DFT results

DFT-r2SCAN predicts that Al₂GaAg (space group #123) has a silver 4d density of states at the Fermi energy per eV per silver atom of 0.054, a gallium 4s density of states at the Fermi energy per eV per gallium atom of 0.12, a gallium 4p density of states at the Fermi energy per eV per gallium atom of 0.18 and an aluminum 3p density of states at the Fermi energy per eV per aluminum atom of 0.28.
DFT-r2SCAN predicts that V₂TiC (space group #63) has a titanium 3d density of states at the Fermi energy per eV per titanium atom of 0.58, a vanadium 3d density of states at the Fermi energy per eV per vanadium atom of 0.97 and a carbon 2p density of states at the Fermi energy per eV per carbon atom of 0.087.
DFT-r2SCAN predicts that Ca3Ga3Al2 (space group Cmcm) has a calcium 3d density of states at the Fermi energy per eV per calcium atom of 0.23, a gallium 4s density of states at the Fermi energy per eV per gallium atom of 0.025, a gallium 4p density of states at the Fermi energy per eV per gallium atom of 0.31 and an aluminum 3p density of states at the Fermi energy per eV per aluminum atom of 0.15.
DFT-r2SCAN gives PdLa₄ (space group #87) a lanthanum 5d density of states at the Fermi energy per eV per lanthanum atom of 0.95, a lanthanum 4f density of states at the Fermi energy per eV per lanthanum atom of 0.098 and a palladium 4d density of states at the Fermi energy per eV per palladium atom of 0.29.